Compound	Space group	Functional	Calculated minimum direct band gap [eV]
ordered Mg$_{0.25}$Hg$_{0.75}$Se	C2/m	SCAN0	1.954
ordered TlGaS$_{1.5}$Te$_{0.5}$	Pm	hybrid DFT (HSE06)	1.001